Simulation summary

| formula | space group | functional | 450 nm reflectance [%] | 550 nm reflectance [%] | 633 nm reflectance [%] | 650 nm reflectance [%] |
|---|---|---|---|---|---|---|
| MgRuSn | No. 129 | r²SCAN | 41 | 48 | 52 | 53 |
| Sr₂Au₄ZnSi₃ | No. 115 | r²SCAN | 58 | 55 | 55 | 54 |
| ScTc₂Be₉ | No. 194 | r²SCAN | 54 | 56 | 57 | 57 |
| CaAg2Al2 | P4/nmm | r²SCAN | 62 | 73 | 72 | 72 |
| Ca₂Ga₃Ge | No. 8 | r²SCAN | 60 | 51 | 51 | 52 |
| Ba₃Ga₂Al₃ | No. 63 | r²SCAN | 50 | 48 | 46 | 45 |
| Cu₅Te₂S₂ | No. 12 | r²SCAN | 26 | 31 | 36 | 36 |
| Mo2Rh2Pt5 | C2/m | r²SCAN | 71 | 71 | 72 | 72 |